MgScRhPt (space group P-42m, tetragonal)
functional: r2SCAN
atomic volume: 16.0 Å³/atom

YTi2Al4 (space group I4/mmm, tetragonal), (100) slab, 6.8 Å film
functional: HSE06
DOS within ~0.2 eV of EF: 0.745 states/eV per atom

InGa4As4Sb (space group Imm2)
functional: r2SCAN+SOC
remark: doubtful: it includes the strain energy of another functional's geometry
ΔEf: -0.37 eV per atom

LaRhBN (space group P4/nmm, tetragonal), yttrium substituting for lanthanum, 1 in 8
functional: HSE06
DOS within ~0.4 eV of EF: 0.136 states/eV per atom

Ta3ReS6Se2 (space group Cm, monoclinic), antimony substituting for selenium, 1 in 4
functional: PET-OMat-S (machine-learned potential)
remark: doubtful: it includes the strain energy of another functional's geometry
ΔE_sub: 1.93 eV

Sr4Zn (space group I4/mmm), neutral Zn interstitial, 25-atom cell
functional: r2SCAN
DOS within ~0.4 eV of EF: 1.014 states/eV per atom

D019 MoCo3, (0001) slab, 6.0 Å film
functional: WC
work function Φ: 4.80 eV

NbRh (space group Pmma), Ag substituting for Rh (site 1 of 2), 1 in 12
functional: PBEsol
ΔE_sub: 1.55 eV